[hybrid DFT (HSE06)] Cu7Pb (space group Fm-3m, No. 225) (remark: doubtful: it includes the strain energy of another functional's geometry): ΔH_f = 0.12 eV per atom